{"formula": "Na + Cr system (two neutral atoms in free space)", "case": "pair energy minus the sum of the isolated-atom energies, lowest state found", "xc": "scalar-relativistic Hartree-Fock", "remark": "not checked against measurements", "pair interaction energy at an interatomic distance of 1 Å [eV]": 60.08, "pair interaction energy at an interatomic distance of 1.1 Å [eV]": 39.43, "pair interaction energy at an interatomic distance of 1.2 Å [eV]": 26.15, "pair interaction energy at an interatomic distance of 1.3 Å [eV]": 17.50, "pair interaction energy at an interatomic distance of 1.4 Å [eV]": 11.96, "pair interaction energy at an interatomic distance of 1.5 Å [eV]": 8.393}
{"formula": "an isolated pair of neutral Sr and Ag atoms", "case": "lowest electronic state found, relative to the separate atoms", "xc": "scalar-relativistic MP2", "remark": "not checked against measurements", "pair interaction energy at an interatomic distance of 0.45 Å [eV]": 3603.9, "pair interaction energy at an interatomic distance of 0.5 Å [eV]": 2607.8, "pair interaction energy at an interatomic distance of 0.6 Å [eV]": 1483.1, "pair interaction energy at an interatomic distance of 0.7 Å [eV]": 894.3, "pair interaction energy at an interatomic distance of 0.8 Å [eV]": 542.1, "pair interaction energy at an interatomic distance of 0.9 Å [eV]": 327.4}
{"formula": "an isolated pair of neutral Zn and Hf atoms", "case": "lowest electronic state found, relative to the separate atoms", "xc": "scalar-relativistic MP2", "remark": "not checked against measurements; lacks spin-orbit coupling, which matters here", "pair interaction energy at an interatomic distance of 1 Å [eV]": 154.4, "pair interaction energy at an interatomic distance of 1.1 Å [eV]": 97.09, "pair interaction energy at an interatomic distance of 1.2 Å [eV]": 61.72, "pair interaction energy at an interatomic distance of 1.3 Å [eV]": 39.89, "pair interaction energy at an interatomic distance of 1.4 Å [eV]": 26.26, "pair interaction energy at an interatomic distance of 1.5 Å [eV]": 17.74}
{"formula": "N + Mo system (two neutral atoms in free space)", "case": "pair energy minus the sum of the isolated-atom energies, lowest state found", "xc": "scalar-relativistic MP2", "remark": "not checked against measurements", "pair interaction energy at an interatomic distance of 0.3 Å [eV]": 2383.2, "pair interaction energy at an interatomic distance of 0.35 Å [eV]": 1618.7, "pair interaction energy at an interatomic distance of 0.4 Å [eV]": 1137.1, "pair interaction energy at an interatomic distance of 0.45 Å [eV]": 824.0, "pair interaction energy at an interatomic distance of 0.5 Å [eV]": 612.0, "pair interaction energy at an interatomic distance of 0.6 Å [eV]": 349.4}